Computed values

rev-vdW-DF2 gives the reaction ScCp2* + AlH(CH3)2Cl* → ScHCp2* + Al(CH3)2Cl* on Al/Sc-terminated Al3Sc(111) (remark: the saddle is only one stage's, and another may be higher; DFT didn't follow the whole path) a Al-H distance in the transition state (breaking bond) of 2.26 Å, a Sc-H distance in the transition state (forming bond) of 2.14 Å, a magnitude of the transition state's imaginary frequency (rigid slab) of 134 cm-1, a net Bader charge on the adsorbate in the transition state of -0.64 e and a zero-point correction to the forward barrier of 0.01 eV.

rev-vdW-DF2 gives AlHCl2(ads) → AlCl2(ads) + H(ads) on Al-terminated θ-phase CuAl2(001) a Al-H distance in the transition state (breaking bond) of 3.64 Å, a magnitude of the transition state's imaginary frequency (rigid slab) of 365 cm-1, a net Bader charge on the adsorbate in the transition state of -0.87 e and a zero-point correction to the forward barrier of -0.06 eV.

rev-vdW-DF2 predicts that the reaction AlH(acac)* → Al(acac)* + H* on Co(0001) (acac: acetylacetonate) has a Al-H distance in the transition state (breaking bond) of 2.15 Å, a magnitude of the transition state's imaginary frequency (rigid slab) of 430 cm-1 and a net Bader charge on the adsorbate in the transition state of 0.81 e.

rev-vdW-DF2 gives loss of one H atom from adsorbed AlH(CH3O) to the surface, forming Al(CH3O)* and H*, on Al-terminated Al3Ta(110) (remark: the saddle is mainly another motion than the bond's breaking) a Al-H distance in the transition state (breaking bond) of 3.21 Å, a magnitude of the transition state's imaginary frequency (rigid slab) of 184 cm-1, a net Bader charge on the adsorbate in the transition state of -1.12 e and a zero-point correction to the forward barrier of -0.03 eV.

rev-vdW-DF2 gives the dissociation of adsorbed AlHI into adsorbed AlI and H on the Al/Ir-terminated IrAl(110) surface a Al-H distance in the transition state (breaking bond) of 2.92 Å, a magnitude of the transition state's imaginary frequency (rigid slab) of 379 cm-1, a net Bader charge on the adsorbate in the transition state of 1.00 e and a zero-point correction to the forward barrier of -0.05 eV.

rev-vdW-DF2 predicts that loss of one H atom from adsorbed AlH2(CH3) to the surface, forming AlH(CH3)* and H*, on Al-terminated Al3Ti(110) has a Al-H distance in the transition state (breaking bond) of 2.84 Å, a magnitude of the transition state's imaginary frequency (rigid slab) of 450 cm-1, a net Bader charge on the adsorbate in the transition state of -1.23 e and a zero-point correction to the forward barrier of -0.08 eV.

rev-vdW-DF2 predicts that the reaction AlH2(N(CH3)2)* → AlH(N(CH3)2)* + H* on W(110) has a Al-H distance in the transition state (breaking bond) of 2.00 Å, a magnitude of the transition state's imaginary frequency (rigid slab) of 398 cm-1, a net Bader charge on the adsorbate in the transition state of -0.20 e and a zero-point correction to the forward barrier of -0.03 eV.

rev-vdW-DF2 gives the reaction AlH(acac)* → Al(acac)* + H* on Cu(111) (acac: acetylacetonate) a Al-H distance in the transition state (breaking bond) of 2.02 Å, a magnitude of the transition state's imaginary frequency (rigid slab) of 46 cm-1, a net Bader charge on the adsorbate in the transition state of 0.66 e and a zero-point correction to the forward barrier of -0.04 eV.

rev-vdW-DF2 gives the reaction AlH(CH3)* → Al(CH3)* + H* on Al/Ni-terminated NiAl(110) a Al-H distance in the transition state (breaking bond) of 2.51 Å, a magnitude of the transition state's imaginary frequency (rigid slab) of 343 cm-1, a net Bader charge on the adsorbate in the transition state of 0.52 e and a zero-point correction to the forward barrier of -0.05 eV.

rev-vdW-DF2 gives AlH* dissociation to Al* and H* on Al-terminated RuAl(100) a Al-H distance in the transition state (breaking bond) of 3.46 Å, a magnitude of the transition state's imaginary frequency (rigid slab) of 52 cm-1, a net Bader charge on the adsorbate in the transition state of -0.83 e and a zero-point correction to the forward barrier of -0.02 eV.

rev-vdW-DF2 predicts that dissociation of adsorbed AlH2(N(CH3)3) into adsorbed AlH(N(CH3)3) and an adsorbed H atom on the Al/Co-terminated (110) surface of CoAl has a Al-H distance in the transition state (breaking bond) of 2.14 Å, a magnitude of the transition state's imaginary frequency (rigid slab) of 329 cm-1 and a net Bader charge on the adsorbate in the transition state of 0.71 e.

rev-vdW-DF2 predicts that the decomposition AlH2Br* → AlHBr* + H* over Al-terminated γ-TiAl(110) has a Al-H distance in the transition state (breaking bond) of 2.24 Å, a magnitude of the transition state's imaginary frequency (rigid slab) of 46 cm-1, a net Bader charge on the adsorbate in the transition state of -1.53 e and a zero-point correction to the forward barrier of -0.05 eV.

rev-vdW-DF2 predicts that the reaction AlHBr2* → AlBr2* + H* on Mo(110) has a Al-H distance in the transition state (breaking bond) of 2.04 Å, a magnitude of the transition state's imaginary frequency (rigid slab) of 449 cm-1, a net Bader charge on the adsorbate in the transition state of -0.29 e and a zero-point correction to the forward barrier of -0.05 eV.

rev-vdW-DF2 gives AlHCl2(ads) → AlCl2(ads) + H(ads) on the Ni(111) surface (remark: the saddle is mainly another motion than the bond's breaking) a Al-H distance in the transition state (breaking bond) of 1.61 Å, a magnitude of the transition state's imaginary frequency (rigid slab) of 349 cm-1, a net Bader charge on the adsorbate in the transition state of 0.12 e and a zero-point correction to the forward barrier of -0.03 eV.

rev-vdW-DF2 gives the reaction AlH(hfac)* → Al(hfac)* + H* on Ru(0001) (hfac: hexafluoroacetylacetonate) a Al-H distance in the transition state (breaking bond) of 2.03 Å, a magnitude of the transition state's imaginary frequency (rigid slab) of 338 cm-1, a net Bader charge on the adsorbate in the transition state of -0.30 e and a zero-point correction to the forward barrier of -0.04 eV.